Compound	Space group	Functional	Compression modulus [GPa]
Sn3As2Se5S	P1	r2SCAN	27
CoNiCu10	C2/m	PBEsol	177
Sr3Ga2O6	I4/mmm	PBEsol	122
Ru$_2$AuAl$_3$	P4/mmm	PET-OMat-S (machine-learned potential)	166